r2SCAN+rVV10 gives polar orthorhombic (Pca21) ZrO2 with Gd on 6.25% of the cation sites and compensating vacancies on 1.56% of the O sites (clamped to the polar phase's (111) plane at -2% biaxial strain, in its own lowest orientation, one quasi-random Zr30Gd2O63 cell) (remark: the best-oriented polar phase is strongly distorted) an average AIM (Bader) charge of Gd of 2.22 e, an average AIM (Bader) charge of Zr of 2.69 e and an average AIM (Bader) charge of O of -1.35 e.
r2SCAN+rVV10 predicts that tetragonal (P42/nmc) HfO2 with Gd on 12.5% of the cation sites, Ce on 6.25% of the cation sites and compensating vacancies on 3.12% of the O sites (stress-free, one quasi-random Hf26Gd4Ce2O62 cell) (remark: the tetragonal cell is distorted, and is tetragonal only on average) has an average AIM (Bader) charge of Gd of 2.22 e, an average AIM (Bader) charge of Hf of 2.73 e, an average AIM (Bader) charge of Ce of 2.41 e and an average AIM (Bader) charge of O of -1.36 e.
r2SCAN+rVV10 predicts that Gd-doped monoclinic HfO$_{2}$ (P21/c) with Gd on 6.25% of cation sites and charge-compensating vacancies on 1.56% of O sites (coherent with the (111) plane of the polar phase at -1% biaxial strain, in its own most stable orientation, one SQS supercell (Hf$_{30}$Gd$_{2}$O$_{63}$)) (remark: the monoclinic phase is strongly distorted) has an average AIM (Bader) charge of Gd of 2.22 e, an average AIM (Bader) charge of Hf of 2.73 e and an average AIM (Bader) charge of O of -1.37 e.
r2SCAN+rVV10 predicts that monoclinic (P21/c) Hf0.5Zr0.5O2 with Gd on 6.25% of the cation sites and compensating vacancies on 1.56% of the O sites (clamped to the polar phase's (001) plane at 0% biaxial strain, in its own lowest orientation, one quasi-random Hf15Zr15Gd2O63 cell) has an average AIM (Bader) charge of Gd of 2.20 e, an average AIM (Bader) charge of Hf of 2.72 e, an average AIM (Bader) charge of Zr of 2.68 e and an average AIM (Bader) charge of O of -1.35 e.
r2SCAN+rVV10 predicts that a Pbcn-phase Hf$_{0.5}$Zr$_{0.5}$O$_{2}$ supercell with substitutional doping of 6.25 Gd per 100 cations and 3.12 F per 100 anions (cell and ions relaxed to zero stress, single Hf$_{15}$Zr$_{15}$Gd$_{2}$O$_{62}$F$_{2}$ SQS cell) has an average AIM (Bader) charge of Gd of 2.24 e, an average AIM (Bader) charge of Hf of 2.74 e, an average AIM (Bader) charge of Zr of 2.70 e, an average AIM (Bader) charge of O of -1.36 e and an average AIM (Bader) charge of F of -0.82 e.